Simulation summary

Crystal  Symmetry  System  Theory  Mean electron mass [electron masses]
Ge2N2O  Cmc21  -1.5% uniaxial strain along [001], other dimensions held  vdW-DF-C09  0.32